First-principles data

CuFe₂MoPt₄ in P4/mmm by vdW-DF-cx → net magnetic moment 0.8 μB per atom
CoFO in P4₁2₁2, 90° spin spiral by DFT (PBEsol) → net magnetic moment 0.0 μB per atom
Co₂Ni₅Pt₅ in C2/m by r²SCAN+rVV10 → net magnetic moment 0.8 μB per atom
Cd₄CuO₅ in I4/m by DFT (PBEsol) → net magnetic moment 0.1 μB per atom
CaO₆RuSr₂ in I4/m by DFT (PBEsol) → net magnetic moment 0.2 μB per atom
CrCu₃ in I4/mmm by PBEsol+SOC → net magnetic moment 0.0 μB per atom
ordered VSnS₃.₅Se₀.₅ in P3m1, in the Nb₂Sn₂S₇Se lattice by PBEsol+SOC → net magnetic moment 0.2 μB per atom
MnTiF6 in Fm-3m by DFT (r2SCAN) → net magnetic moment 0.6 μB per atom
CoSnF6 in I4/m, spins alternating (110) planes by hybrid DFT (HSE06) → net magnetic moment 0.0 μB per atom
Co₄Mn₃Pt in P-4m2, +1.5% shear, axes [100] and [001] by DFT (PBEsol) (remark: doubtful: a reported test of magnetic order or of stability may not show what is said of it) → net magnetic moment 0.3 μB per atom
NbS₆SnV in R3 by TASK → net magnetic moment 0.2 μB per atom
B₂Mn₄TaTi in Amm2, under uniaxial strain of +2.4% in the [100] direction by SOGGA → net magnetic moment 0.2 μB per atom